Calculated properties

free-standing (001) slab of antipolar orthorhombic (Pbca) HfO2 with 6 cation layers, (hkl) on the 10.0 × 5.2 × 5.0 Å cell, no adsorbates, 1 Al replacing Hf plus 1 H interstitial per 52 Å² in-plane cell, dopants in the outermost cation plane; one-shot HSE06 on r2SCAN+rVV10 orbitals and geometries (remark: the same calculation in r2SCAN+rVV10 missed its lab check); segregation energy from the film's middle (negative if favorable) -2.084 eV per Al
CCCC on the mixed aluminum/ruthenium-terminated RuAl (110) surface; optB88-vdW//rev-vdW-DF2 (remark: the same calculation in rev-vdW-DF2 missed its lab check); formation energy (against CH4(g) and H2(g)) 6.22 eV
bixbyite In2O3 [Ia-3], N on O's site next to a vacancy of In, charge 0, spin 1, on the In site with 6 O at a mean 2.19 Å, about C1 symmetry, nucleus: O with 4 In at 2.17 to 2.22 Å, 2.91 Å from the atom with the most spin; PBEsol on HSE06 geometries; isotropic ¹⁷O hyperfine coupling a -9.63 MHz; axial ¹⁷O hyperfine coupling b (A∥ = a + 2b) -1.63 MHz; net spin on the atom (in its Voronoi cell) 0.036 electrons
excess Co atom in non-crystalline SnO2, charge +3, Fermi level at the gap centre, ⟨lowest-energy site⟩ averaged over the simulation cells; r2SCAN+rVV10 on r2SCAN geometries (remark: not checked against measurements; a learned potential made the glass); solution energy (against bulk Co) -2.87 eV; solution energy (against a free Co atom) -7.76 eV
non-crystalline In–Ga–Zn oxide with [In]:[Ga]:[Zn] = 1:4:1, Ga atom (neighbours O at 1.83, 1.83, 1.86 and 1.92 Å; nearest metal Ga at 2.74 Å; 2.32 Å from the defect) at an O vacancy (charge +2; the missing O was bonded to 2 Ga and 1 Zn; nearest metals Ga at 2.3 Å, Zn at 2.4 Å, Ga at 2.6 Å, Ga at 3.5 Å and Ga at 3.6 Å); r2SCAN ΔSCF (remark: not checked against measurements; a learned potential made the glass; without the cell's charged background, about 0.2 eV higher per unit of positive charge); core-level Ga 2p binding-energy shift (relative to its element's mean in the defect-free film) 0.39 eV
excess Pd atom in non-crystalline Si3N4, Fermi level in the centre of the gap; HSE06 on r2SCAN geometries (remark: not checked against measurements; a learned potential made the glass; the guest binds to a flaw of the glass in some cells); most stable charge state 0.00 e
2×1-reconstructed silicon (100) surface with each dimer capped by one OH and one H, every OH at the same end along the row, reaction O-H* + Si2Cl6 → O-Si(SiCl3)Cl2* + HCl (first ligand exchange; SiCl3 = trichlorosilyl), periodic cell with a 1.18 nm² cross section; RPBE//r2SCAN+rVV10 (remark: r2SCAN+rVV10 missed its lab check on barriers; a higher saddle may lie on the way; a lower path may exist); activation barrier (from the adsorbed state) 0.61 eV; transition-state energy (relative to the separated reactants) 1.25 eV; reverse barrier (from the adsorbed products) 0.61 eV; overall barrier (largest rise from any state to a later one, desorption included) 1.25 eV
the gas-phase protolysis Hf(CH3O)2Cl2 + CH3OH → Hf(CH3O)3Cl + HCl; CCSD(T)//ωB97X-D3(BJ) (remark: the same calculation in ωB97M-V missed its lab check on activation energies; the saddle lies below the separated products; its basis overbinds saddles with such heavy atoms, so the barrier is probably too low); activation enthalpy at 298 K (from separated reactants, singlet path) 6.8 kJ/mol